{"formula": "H₂O₂ on amorphous SiO₂ with 4.1 OH/nm²", "case": "not dissociated, surface concentration 0.69E14 cm-2", "xc": "r2SCAN+rVV10", "remark": "one small patch, and a learned potential made the glass; the surface is metastable, as it has a lower form", "adsorbate charge state from Bader charge analysis (net charge, electron gain negative) [e]": 0.01, "vacuum level shift upon adsorption [eV]": 0.21}
{"formula": "ZnEt2 adsorbed on bare W(110)", "case": "coverage 0.88 per nm², intact", "xc": "r2SCAN+rVV10", "remark": "at best metastable, as a reacted form is lower in r2SCAN+rVV10", "adsorbate charge state from Bader charge analysis (net charge, electron gain negative) [e]": -0.39, "work function change upon adsorption [eV]": -0.59}
{"formula": "CNH₂ on the (0001) surface of ruthenium", "xc": "rev-vdW-DF2", "sum of net atomic Bader charges over the adsorbate [e]": -0.36, "Δφ on adsorption at 1.02 nm² per adsorbate [eV]": -0.75, "highest-frequency harmonic mode of the adsorbate [cm^-1]": 3448}
{"formula": "AlMe2(OiPr) adsorbed on 4H-SiC(0001), with one OH on each top Si atom", "case": "not dissociated, surface concentration 1.02E14 cm-2", "xc": "r2SCAN+rVV10", "remark": "an idealized termination", "adsorbate charge state from Bader charge analysis (net charge, electron gain negative) [e]": 0.12, "vacuum level shift upon adsorption [eV]": 0.13}
{"formula": "CH₃CCHCCH₂ on the mixed aluminum/nickel-terminated NiAl (110) surface", "xc": "rev-vdW-DF2", "sum of net atomic Bader charges over the adsorbate [e]": -1.63, "Δφ on adsorption at 0.94 nm² per adsorbate [eV]": -0.55, "highest-frequency harmonic mode of the adsorbate [cm^-1]": 3020}
{"formula": "cyclo-CH₂CH₂CH₂CH₂CH₂CH_ads at the Rh(111) surface", "xc": "rev-vdW-DF2", "sum of net atomic Bader charges over the adsorbate [e]": -0.03, "Δφ on adsorption at 1.01 nm² per adsorbate [eV]": -0.88, "highest-frequency harmonic mode of the adsorbate [cm^-1]": 2969}
{"formula": "adsorbed H atom on the bare (110) surface of molybdenum", "case": "θ = 0.89 nm⁻²", "xc": "r2SCAN+rVV10", "adsorbate charge state from Bader charge analysis (net charge, electron gain negative) [e]": -0.50, "work function change upon adsorption [eV]": 0.00, "modulus of the adsorbate's Hirshfeld-projected spin magnetic moment [Bohr magnetons]": 0.00}
{"formula": "Ir(hfac)(CO) adsorbed on Ir(211)", "case": "hfac: hexafluoroacetylacetonate", "xc": "rev-vdW-DF2", "sum of net atomic Bader charges over the adsorbate [e]": -0.75, "Δφ on adsorption at 1.82 nm² per adsorbate [eV]": 0.41, "highest-frequency harmonic mode of the adsorbate [cm^-1]": 3050}
{"formula": "Mo(CO)₆ adsorbed on the hydroxylated monoclinic ZrO₂ (-111) surface (4.5 bridging OH/nm²)", "case": "not dissociated, surface concentration 0.75E14 cm-2", "xc": "r2SCAN+rVV10", "adsorbate charge state from Bader charge analysis (net charge, electron gain negative) [e]": -0.03, "vacuum level shift upon adsorption [eV]": -0.23}
{"formula": "SiH₃(NiPr₂) on freestanding 1L-MoS₂", "case": "not dissociated, surface concentration 0.72E14 cm-2", "xc": "r2SCAN+rVV10", "adsorbate charge state from Bader charge analysis (net charge, electron gain negative) [e]": 0.00, "vacuum level shift upon adsorption [eV]": 0.23}
{"formula": "NHN adsorbed on Mo/N-terminated β-Mo2N(001)", "xc": "rev-vdW-DF2", "sum of net atomic Bader charges over the adsorbate [e]": -1.17, "Δφ on adsorption at 1.08 nm² per adsorbate [eV]": -0.06, "highest-frequency harmonic mode of the adsorbate [cm^-1]": 3308}
{"formula": "HfCl4 adsorbed on bare GaN(10-10)", "case": "coverage 1.01 per nm², intact", "xc": "r2SCAN+rVV10", "adsorbate charge state from Bader charge analysis (net charge, electron gain negative) [e]": -0.17, "vacuum level shift upon adsorption [eV]": 0.26}
{"formula": "SiH2(NEt2)2 adsorbed on bare Si0.5Ge0.5(100), with buckled dimers (p(2×2))", "case": "coverage 0.41 per nm², intact", "xc": "r2SCAN+rVV10", "remark": "one random arrangement of the alloy", "adsorbate charge state from Bader charge analysis (net charge, electron gain negative) [e]": -0.08, "vacuum level shift upon adsorption [eV]": -0.84}
{"formula": "hydrogen adatom on unpassivated Si(100) with dimers buckled in a p(2×2) pattern", "case": "θ = 0.85 nm⁻²", "xc": "r2SCAN+rVV10", "adsorbate charge state from Bader charge analysis (net charge, electron gain negative) [e]": -0.66, "vacuum level shift upon adsorption [eV]": -0.08, "modulus of the adsorbate's Hirshfeld-projected spin magnetic moment [Bohr magnetons]": 0.00}
{"formula": "bis(bis(trimethylsilyl)amido)tin adsorbed on bare Cu(111)", "case": "not dissociated, surface concentration 0.67E14 cm-2", "xc": "r2SCAN+rVV10", "adsorbate charge state from Bader charge analysis (net charge, electron gain negative) [e]": 0.05, "work function change upon adsorption [eV]": -0.65}
{"formula": "GeEt4 adsorbed on hydroxylated α-Al2O3(0001), with 15.3 bridging OH per nm²", "case": "not dissociated, surface concentration 0.73E14 cm-2", "xc": "r2SCAN+rVV10", "adsorbate charge state from Bader charge analysis (net charge, electron gain negative) [e]": 0.00, "vacuum level shift upon adsorption [eV]": -0.01}
{"formula": "aniline adsorbed on bare hexagonal La2O3(0001)", "case": "not dissociated, surface concentration 0.83E14 cm-2", "xc": "r2SCAN+rVV10", "adsorbate charge state from Bader charge analysis (net charge, electron gain negative) [e]": 0.01, "vacuum level shift upon adsorption [eV]": -0.12}
{"formula": "TiI adsorbed on Al-terminated γ-TiAl(110)", "xc": "rev-vdW-DF2", "sum of net atomic Bader charges over the adsorbate [e]": 0.13, "Δφ on adsorption at 1.37 nm² per adsorbate [eV]": 0.10, "highest-frequency harmonic mode of the adsorbate [cm^-1]": 255}
{"formula": "NO adsorbed on Si-terminated CoSi2(111) precovered with 16.1 Si per nm²", "case": "1.12 nm² cell", "xc": "rev-vdW-DF2", "sum of net atomic Bader charges over the adsorbate [e]": -2.30, "adsorption-induced work function change [eV]": 0.04, "highest-frequency harmonic mode of the adsorbate [cm^-1]": 806}
{"formula": "COH adsorbed on (10-11)-oriented ε-TaN terminated by nitrogen atoms", "xc": "rev-vdW-DF2", "sum of net atomic Bader charges over the adsorbate [e]": -1.04, "Δφ on adsorption at 1.12 nm² per adsorbate [eV]": 0.08, "highest-frequency harmonic mode of the adsorbate [cm^-1]": 3464}
{"formula": "TiCl4 adsorbed on bare rutile TiO2(110)", "case": "coverage 0.87 per nm², intact", "xc": "r2SCAN+rVV10", "remark": "at best metastable, as a reacted form is lower in r2SCAN+rVV10", "adsorbate charge state from Bader charge analysis (net charge, electron gain negative) [e]": 0.04, "vacuum level shift upon adsorption [eV]": -0.57}
{"formula": "SiMe3(NMe2) adsorbed on bare Co(0001)", "case": "coverage 1.19 per nm², intact", "xc": "r2SCAN+rVV10", "adsorbate charge state from Bader charge analysis (net charge, electron gain negative) [e]": -0.02, "work function change upon adsorption [eV]": -1.54, "modulus of the adsorbate's Hirshfeld-projected spin magnetic moment [Bohr magnetons]": 0.09}
{"formula": "InMe3 adsorbed on β-Si3N4(0001) with 6.0 OH and 6.0 NH per nm²", "case": "not dissociated, surface concentration 0.67E14 cm-2", "xc": "r2SCAN+rVV10", "remark": "the surface is metastable, as it has a lower form", "adsorbate charge state from Bader charge analysis (net charge, electron gain negative) [e]": 0.01, "vacuum level shift upon adsorption [eV]": -0.20}